{"formula": "In3Ga5Al2As2Sb8", "sg": "Pm", "xc": "DFT (PBEsol)", "ΔH_mix relative to In4AlAsSb4 (R3m) and Ga4AlAsSb4 (R3m) [meV/atom]": 17.27}